DFT results

Calculations on CuBiO2 (P63/mmc) with DFT-PBEsol yield a single-crystal elastic constant C13 of 97.60 GPa, a single-crystal elastic constant C33 of 202.4 GPa, a single-crystal elastic constant C44 of 7.49 GPa, a median energy of optical transitions of 4.587 eV and a Poisson's ratio (Voigt–Reuss–Hill average) of 0.418.